## (100)-oriented UOS surface (space group P4/nmm), film 9.4 angstroms in thickness
MACE-MPA-0 (machine-learned potential) results
surface energy: 0.9 J/m2

## (001)-oriented RhSbS surface (space group P213), film 12.0 angstroms in thickness
DFT (r2SCAN) results
surface energy: 1.1 J/m2

## MgZrPdCu intermetallic (space group F-43m), (110)-oriented surface, film 13.6 angstroms in thickness
DFT (r2SCAN) results
surface energy: 1.5 J/m2

## AuCu4 intermetallic (space group Immm), (010)-oriented surface, film 5.3 angstroms in thickness
hybrid DFT (HSE06) results
remark: doubtful: it includes the strain energy of another functional's geometry
surface energy: 1.3 J/m2
expt.: Cu0.8Au0.2 (alloy): mean surface energy 1.16 J/m² (1123 K)

## Ti4CuZn (space group P4/mmm), (110) surface, 4.1 Å film
optPBE-vdW results
remark: doubtful: it includes the strain energy of another functional's geometry
surface energy: 1.9 J/m2

## strontium lead selenide (SrPbSe2) (space group P4/mmm), (110)-oriented surface, film 18.4 angstroms in thickness
DFT-LDA results
remark: doubtful: it includes the strain energy of another functional's geometry
surface energy: 0.3 J/m2

## (010)-oriented AuAsTe surface (space group Cm), film 4.0 angstroms in thickness
DFT (r2SCAN) results
remark: doubtful: it includes the strain energy of another functional's geometry
surface energy: 0.3 J/m2

## BaAg2 intermetallic (space group P6/mmm), (11-20)-oriented surface, film 7.2 angstroms in thickness
DFT (PBEsol) results
surface energy: 0.7 J/m2

## barium iridium oxide (Ba2Ir3O8) (space group C2/m), (110)-oriented surface, film 5.6 angstroms in thickness
DFT (PBEsol) results
surface energy: 0.7 J/m2

## Ga5N2P3 (space group Imm2), (100) surface, 3.6 Å film
r²SCAN+D3(BJ) results
surface energy: 0.8 J/m2

## Co3Ni2Al5 (space group P4/mmm), (110) surface, 8.0 Å film
DFT (r2SCAN) results
surface energy: 2.2 J/m2

## (11-20)-oriented Zr4InGeN2 surface (space group P-6m2), film 4.9 angstroms in thickness
DFT (r2SCAN) results
surface energy: 1.7 J/m2

## (100)-oriented Y2MnAsO8 surface (space group I-4m2), film 7.1 angstroms in thickness
optPBE-vdW results
remark: doubtful: it includes the strain energy of another functional's geometry
surface energy: 0.7 J/m2

## La3Rh2In3 intermetallic (space group P-62m), (10-10)-oriented surface, film 13.2 angstroms in thickness
r²SCAN+SOC results
remark: doubtful: it includes the strain energy of another functional's geometry
surface energy: 1.0 J/m2

## Rh5NiIn6 intermetallic (space group P2/m), (001)-oriented surface, film 6.8 angstroms in thickness
HSEsol results
remark: doubtful: it includes the strain energy of another functional's geometry
surface energy: 1.4 J/m2

## ZrTiO4 (space group C2/m), (001) surface, 21.7 Å film
SevenNet-l3i5+D3(BJ) (machine-learned potential) results
surface energy: 1.4 J/m2